First-principles data

Cu2HgPbSeTe3 (space group Cm) by rev-vdW-DF2 (remark: doubtful: it includes the strain energy of another functional's geometry) -> enthalpy of formation -0.08 eV/atom
CoCu2GeTe4 (space group I-42m, #121) by PET-OMat-S (machine-learned potential) (remark: not the ground state) -> enthalpy of formation -0.04 eV/atom
CrPd12Sn3 (space group P4/mmm) by SevenNet-l3i5 (machine-learned potential) -> enthalpy of formation -0.40 eV/atom
Ni2MnSb (space group Pm-3m) by GGA-PBEsol -> enthalpy of formation 0.02 eV/atom
ZnHg2PbTe4 (space group R3m, #160) by TM (remark: doubtful: it includes the strain energy of another functional's geometry) -> enthalpy of formation -0.10 eV/atom
Al3CoCu2 (space group P4/mmm, #123) by GGA-PBEsol -> enthalpy of formation -0.35 eV/atom
MgHg5S2Te4 (space group P3m1) by TM -> enthalpy of formation -0.18 eV/atom
B2CO (space group I-42d, #122) by MS2 (remark: doubtful: it includes the strain energy of another functional's geometry) -> enthalpy of formation -0.94 eV/atom